First-principles data

According to DFT-HSE06, Au2P3 (C2/m) has a computed energy separation between the highest filled and lowest empty states of 0.089 eV.

According to HSE06@PBE, a gold-on-zinc substitution in zinc silicate (I-42d) (1 out of 8) has a computed energy separation between the highest filled and lowest empty states of 1.657 eV, a net spin magnetic moment per cell of 1 μ_B and a max. atomic spin moment ms of 0.445 μ_B.

According to PBE+D3(BJ), Ga5As4Sb (Cm) has a computed energy separation between the highest filled and lowest empty states of 0.029 eV.

At the PBE+D3(BJ) level, a bismuth-on-selenium substitution (site 1 of 2) in In3GaSe2S2 (R3m) (1 out of 8) (remark: doubtful: the moment doesn't fit the electron count, so bands are partly filled on this k-mesh) shows a computed energy separation between the highest filled and lowest empty states of 0.000 eV.

At the PBE0 level, Zn substituting for Al (site 2 of 4) in Al4Se3S (P3m1) (1 in 16) shows a computed energy separation between the highest filled and lowest empty states of 0.000 eV.

At the DFT-PBEsol level, a tellurium-on-phosphorus substitution (site 1 of 2) in In5P3Sb2 (Cm) (1 out of 9) shows a computed energy separation between the highest filled and lowest empty states of 0.000 eV.

At the optB88-vdW level, an arsenic-on-tellurium substitution (site 3 of 4) in W3MoSe4Te4 (Pm) (1 out of 8) shows a computed energy separation between the highest filled and lowest empty states of 0.000 eV.

At the DFT-r2SCAN level, Mo4S2Se5Te (P3m1) shows a computed energy separation between the highest filled and lowest empty states of 0.170 eV.

At the mBJ level, TaNbAsP (Cm) shows a computed energy separation between the highest filled and lowest empty states of 0.000 eV.

At the HSEsol level, a neutral In vacancy (site 3 of 4) in In4Ga3As7 (Cm) (42-atom cell) (remark: doubtful: the moment doesn't fit the electron count, so bands are partly filled on this k-mesh) shows a computed energy separation between the highest filled and lowest empty states of 0.000 eV, a net spin magnetic moment per cell of 1.415 μ_B and a max. atomic spin moment ms of 0.139 μ_B.

According to DFT-PBEsol, a gold-on-cadmium substitution in CdHgSSe (R3m) (1 out of 7) has a computed energy separation between the highest filled and lowest empty states of 0.000 eV.

At the DFT (LDA) level, neutral interstitial copper in GeSi5 (P-3m1) (supercell of 48 atoms) (remark: doubtful: the moment doesn't fit the electron count, so bands are partly filled on this k-mesh) shows a computed energy separation between the highest filled and lowest empty states of 0.000 eV.

According to PBE+rVV10L, a neutral selenium vacancy defect (site 4 of 4) in MoSSe (P3m1) (supercell of 36 atoms) has a computed energy separation between the highest filled and lowest empty states of 0.169 eV.

According to DFT-PBEsol, an indium-on-tin substitution in Sn3PbSe4 (Pm-3m) (1 out of 12) has a computed energy separation between the highest filled and lowest empty states of 0.000 eV.

At the HSEsol level, a titanium-on-indium substitution in NaInSe2 (R-3m) (25% Ti doping) shows a computed energy separation between the highest filled and lowest empty states of 0.706 eV and a max. atomic spin moment ms of 0.874 μ_B.

According to PBE0, a neutral Cs vacancy in CsSb2S4 (P-1) (28-atom cell) has a computed energy separation between the highest filled and lowest empty states of 2.020 eV, a net spin magnetic moment per cell of 1 μ_B and a max. atomic spin moment ms of 0.298 μ_B.

At the DFT-PBEsol level, a carbon-on-phosphorus substitution (next to 2 Al and 2 Ga) in Ga3Al3N4P2 (Cm) (25% C doping) shows a computed energy separation between the highest filled and lowest empty states of 0.000 eV.

According to PBE+D3(BJ), a chlorine-on-oxygen substitution (next to 1 Al, 1 Cu and 2 In) in Cu2InAlO4 (C2/m) (12.5% Cl doping) has a computed energy separation between the highest filled and lowest empty states of 0.000 eV.

According to DFT-HSE06, Ru4Pb3Si (R3) has a computed energy separation between the highest filled and lowest empty states of 0.200 eV.

According to PBE+D3, a lead-on-indium substitution (site 1 of 5) in In5AlAs6 (P3m1) (1 out of 15) has a computed energy separation between the highest filled and lowest empty states of 0.000 eV.

At the DFT-PBEsol level, Si4Ge3Sn (P3m1) shows a computed energy separation between the highest filled and lowest empty states of 0.000 eV.

According to DFT-PBE, a zirconium-on-niobium substitution (site 2 of 2) in TaNb3P4 (C2) (1 out of 12) (remark: doubtful) has a computed energy separation between the highest filled and lowest empty states of 0.000 eV.

At the PBE+D3(BJ) level, a lead-on-indium substitution in InGa3Se2S2 (P3m1) (1 out of 4) shows a computed energy separation between the highest filled and lowest empty states of 0.000 eV.

At the DFT-r2SCAN level, a neutral Sb-on-Al antisite (next to 2 P and 2 Sb) in Al4P3Sb (Amm2) (32-atom cell) shows a computed energy separation between the highest filled and lowest empty states of 0.000 eV.